Simulation summary

Task: estimate the r2SCAN result for an In atom (bonded to 5 O; 3.05 Å from the defect) at interstitial H (charge +1; as a hydroxyl; nearest metals Zn at 2.4 Å, Zn at 2.5 Å, Ga at 2.6 Å, In at 2.8 Å and Zn at 2.8 Å) in amorphous InGaZnO<sub>4</sub> generated with a cooling rate of 270 K/ps (remark: not checked against measurements; a learned potential made the glass; includes a lasting rearrangement of the glass; without the cell's charged background, about 0.2 eV higher per unit of positive charge; with the core hole its sign may differ).
Answer: In 1s BE shift (initial state only) vs. mean In BE of the defect-free film 0.40 eV and initial-state contribution to the In 1s binding energy shift, referenced to the same atom with no defect present 0.11 eV